| Compound | Space group | Functional | Result |
|---|---|---|---|
| CaAuInGa | No. 12 | DFT-r2SCAN | cell volume per atom 21.6 Å³/atom |
| PtPdNi₂ | No. 65 | PBEsol+SOC | magnetic moment per atom 0.50 Bohr magnetons per atom |